hexagonal lanthanum(III) oxide (P$\bar{3}$m1), complex formed by Sr incorporated on the La sublattice and Hf incorporated on the La sublattice (SrLa–HfLa), in its lowest form at each charge / HSE06 (remark: not checked against measurements) / relaxation volume (charge 0): 0.7 Å³ / slope of the formation energy with tensile biaxial strain in the (001) plane (charge 0): 106 meV/% / slope of the formation energy with tensile strain under uniaxial stress along [100] (charge 0, minimum over orientations): 10 meV/% / slope of the formation energy with tensile strain under uniaxial stress along [100] (charge 0, maximum over orientations): 33 meV/%
α-quartz GeO2 (P3121), Mg on Ge's site, in its lowest form at each charge / HSE06 (remark: a doubtful state; not checked against measurements) / relaxation volume (charge 0): -6.7 Å³ / slope of the formation energy with tensile biaxial strain in the (001) plane (charge 0): 71 meV/% / slope of the formation energy with tensile strain under uniaxial stress along [100] (charge 0, minimum over orientations): -54 meV/% / slope of the formation energy with tensile strain under uniaxial stress along [100] (charge 0, maximum over orientations): 126 meV/%
monoclinic hafnium dioxide, complex formed by Ta incorporated on the Hf sublattice and La incorporated on the Hf sublattice (TaHf–LaHf), in its lowest form at each charge / r2SCAN (remark: not checked against measurements) / relaxation volume (charge -1, Fermi level at the valence band top): 12.7 Å³ / relaxation volume (charge -1, Fermi level at the conduction band bottom): 11.8 Å³
cubic scandium(III) oxide, In interstitial defect (In$_{i}$), in the lowest form on its migration path / HSE06 (remark: a rival form or path lies close; not checked against measurements) / relaxation volume (charge +3, Fermi level at the valence band top): 15.1 Å³ / relaxation volume (charge +3, Fermi level at the conduction band bottom): 19.0 Å³
theta-aluminium oxide, complex formed by an O vacancy and S incorporated on the O sublattice (VO–SO), in the lowest form on its migration path / PBEsol (remark: a rival form or path lies close; not checked against measurements) / relaxation volume (charge +2, Fermi level at the valence band top): 15.2 Å³ / relaxation volume (charge +2, Fermi level at the conduction band bottom): 29.6 Å³
gallium(III) phosphide, Si incorporated on the P sublattice (SiP), in its lowest form at each charge / HSE06 (remark: not checked against measurements) / relaxation volume (charge -1, Fermi level at the valence band top): 4.1 Å³ / relaxation volume (charge -1, Fermi level at the conduction band bottom): 7.3 Å³ / slope of the formation energy with tensile biaxial strain in the (001) plane (charge -1, Fermi level at the valence band top): -26 meV/% / slope of the formation energy with tensile strain under uniaxial stress along [110] (charge -1, Fermi level at the valence band top): -12 meV/%
diamond cubic Si (Fd-3m), Pt on Si's site next to interstitial O, in its lowest form at each charge / DD-r²SCAN / relaxation volume (charge 0): 9.6 Å³ / slope of the formation energy with tensile biaxial strain in the (001) plane (charge 0, minimum over orientations): -142 meV/% / slope of the formation energy with tensile biaxial strain in the (001) plane (charge 0, maximum over orientations): 60 meV/% / slope of the formation energy with tensile strain under uniaxial stress along [110] (charge 0, minimum over orientations): -148 meV/% / slope of the formation energy with tensile strain under uniaxial stress along [110] (charge 0, maximum over orientations): 84 meV/%
HfZrO4 (Pc), Y on Zr's site next to Y on Zr's site, an ordered alloy, in its lowest form at each charge / DD-r²SCAN (remark: not checked against measurements) / relaxation volume (charge 0): 16.7 Å³ / slope of the formation energy with tensile biaxial strain in the (001) plane (charge 0): -272 meV/% / slope of the formation energy with tensile strain under uniaxial stress along [100] (charge 0): 7 meV/%
4H-carborundum, complex formed by a H interstitial defect and S incorporated on the C sublattice (H$_{i}$–S$_{C}$), in its lowest form at each charge / DD-r²SCAN (remark: not checked against measurements) / relaxation volume (charge +1, Fermi level at the valence band top): 12.2 Å³ / relaxation volume (charge +1, Fermi level at the conduction band bottom): 12.7 Å³ / slope of the formation energy with tensile biaxial strain in the (001) plane (charge +1, Fermi level at the valence band top): -348 meV/% / slope of the formation energy with tensile strain under uniaxial stress along [100] (charge +1, Fermi level at the valence band top, minimum over orientations): -141 meV/% / slope of the formation energy with tensile strain under uniaxial stress along [100] (charge +1, Fermi level at the valence band top, maximum over orientations): -135 meV/%
monoclinic gallia, complex formed by a Li interstitial defect and Zn incorporated on the Ga sublattice (Li$_{i}$–Zn$_{Ga}$), in its lowest form at each charge / HSE06 (remark: not checked against measurements) / relaxation volume (charge 0): 8.7 Å³ / slope of the formation energy with tensile biaxial strain in the (001) plane (charge 0): -194 meV/% / slope of the formation energy with tensile strain under uniaxial stress along [100] (charge 0): -113 meV/%
cubic yttrium(III) oxide, complex formed by Zr incorporated on the Y sublattice and Zr incorporated on the Y sublattice (ZrY–ZrY), in its lowest form at each charge / r2SCAN (remark: not checked against measurements) / relaxation volume (charge -1, Fermi level at the valence band top): -5.5 Å³ / relaxation volume (charge -1, Fermi level at the conduction band bottom): -9.9 Å³
c-boron nitride, Hf interstitial defect (Hf$_{i}$), in the lowest form on its migration path / PBEsol (remark: not checked against measurements) / relaxation volume (charge +4, Fermi level at the valence band top): 24.5 Å³ / relaxation volume (charge +4, Fermi level at the conduction band bottom): 26.3 Å³